DFT results

compound, space group, case, theory, remark, result
Al4CuNi, Cmmm, -, PET-OMat-S (machine-learned potential), without LO-TO splitting, top optical phonon 366 cm⁻¹
ordered TlAlS0.5Se1.5, P3m1, uniaxial strain ε = -1.6% along [1-100], PET-OMat-S+D3(BJ) (machine-learned potential), -, volume 26 Å³ per atom
Zn2NiO3, P-3m1, -1% biaxial strain in the (0001) plane, r2SCAN+rVV10, -, "largest spin moment on one atom 1.628 μB; energy relative to the unstrained cell 2.039 meV/atom; mean in-plane stress, positive in tension -3.506 GPa"
Cd2MgS2Se, P3m1, -2.4% equibiaxial strain in (11-20), GW (G₀W₀@PBE), -, computed band gap 2.0 eV
ordered Sc1.5In0.5BN3, C2, -, DFT (PBEsol), -, energy of formation -0.8 eV per atom
YbSi, Cmcm, +3% equibiaxial strain in (100), DFT (PBEsol), -, density of states within about 0.2 eV of the Fermi level 1.951 states/eV per atom
WC-type NbN, P-6m2, -, DFT (PBE), -, lowest optical phonon at the zone centre (negative if imaginary) 514.4 cm⁻¹
SnPdTh, F-43m, -, DFT (PBEsol), without LO-TO splitting, top optical phonon 140 cm⁻¹
2H-Si0.5Ge0.5, -, +1.5% equibiaxial strain in (0001), Tersoff (force field), -, "energy relative to the unstrained cell 5.853 meV/atom; mean in-plane stress, positive in tension 2.873 GPa"
InAlO3, R3c, -0.8% equibiaxial strain in (0001), DFT (PBEsol), -, volume 10 Å³ per atom
ordered GaP0.5As0.5, P3m1, under 1.5 GPa pressure, DFT (PBEsol), -, change in volume -1.845 %
ordered Hg0.6Zn0.4Se0.2Te0.8, R3m, -1% equibiaxial strain in (0001), Stillinger-Weber (force field), -, "energy relative to the unstrained cell 1.415 meV/atom; mean in-plane stress, positive in tension -0.740 GPa"
Al2YLaO6, R32, -, SevenNet-l3i5 (machine-learned potential), -, lowest optical phonon at the zone centre (negative if imaginary) -86.19 cm⁻¹
Ruddlesden-Popper SnBa2O4, I4/mmm, -1.5% equibiaxial strain in (001), HSE06@PBE, -, computed smallest direct gap 4.782 eV
CeAsO, P4/nmm, -, MACE-MPA-0 (machine-learned potential), -, lowest optical phonon at the zone centre (negative if imaginary) 75.79 cm⁻¹
TiSiC2, P6_3mc, -, DFT (PBEsol), -, hole mass (harmonic mean over directions) 0.690 m_e
ordered Ga0.5Al0.5Sb, P3m1, -, PBE0@PBE, -, computed band gap 1.7 eV
ordered PbS0.75Se0.25, C2/m, -, r2SCAN+rVV10, -, computed smallest direct gap 0.655 eV
Fe2OSe, I-4m2, -, r2SCAN meta-GGA, not the ground state, density of states within about 0.2 eV of the Fermi level 0.640 states/eV per atom; mean Fermi velocity 2.324 10⁵ m/s; spin polarisation near the Fermi level -45.05 %; largest spin moment on one atom 3.071 μB
AlCoPtNi, Pmmm, -, DFT (PBE), -, density of states within about 0.2 eV of the Fermi level 1.011 states/eV per atom; mean Fermi velocity 2.358 10⁵ m/s; spin polarisation near the Fermi level -60.38 %; largest spin moment on one atom 1.285 μB
ordered HfGe0.5Si0.5Te, P-4m2, -, PET-OMat-S (machine-learned potential), doubtful: it relaxed to a cell whose proportions differ from the given one's by over 8%, volume 24 Å³ per atom
ordered SrHf0.5Ti0.5O3, P4mm, +4.5% equibiaxial strain in (001), MACE-MPA-0+D3(BJ) (machine-learned potential), -, volume 14 Å³ per atom
MoTi2NbS8, P-6m2, uniaxial strain ε = +0.8% along [11-20], PBE+D3(BJ), -, lattice constant c 23.47 Å; density 4.133 g/cm³; mean distance to the nearest neighbour 2.425 Å; shortest distance from Nb to its first shell of neighbours 2.454 Å; longest distance from Nb to its first shell of neighbours 2.460 Å; mean transverse strain -0.205 %
defect chalcopyrite CdGa2S4, I-4, -, PET-OMAD-S+D3(BJ) (machine-learned potential), -, energy of formation -0.8 eV per atom
ordered Mg0.5Zn0.5O, P4/mmm, -, DFT-LDA, -, lattice constant a 2.970 Å; lattice constant c 4.190 Å; density 5.469 g/cm³; mean distance to the nearest neighbour 2.095 Å; shortest distance from Mg to its first shell of neighbours 2.095 Å; longest distance from Mg to its first shell of neighbours 2.100 Å
Sc3Al2BN6, P3m1, -, PW91, -, computed band gap 2.7 eV
AgNi, R-3m, +1% equibiaxial strain in (11-20), DFT (PBE), -, volume 15 Å³ per atom
ordered EuS0.5Te0.5, P4/mmm, -, MACE-MPA-0 (machine-learned potential), -, volume 31 Å³ per atom
Fe2KS6, Fd-3m, same cell size and shape as KOs2S6, DFT (PBE), -, mean distance to the nearest neighbour 2.454 Å; mean distance from the Fe site to its 6 nearest neighbours 2.312 Å
Ti3SeS2, Cm, -, GFN1-xTB (tight binding), -, density of states within about 0.2 eV of the Fermi level 1.994 states/eV per atom
CaZnAsI, P3m1, -, PBE+D3(BJ), -, energy of formation -0.7 eV per atom
TaAlO4, C2/c, -, DFT-LDA, -, computed smallest direct gap 3.269 eV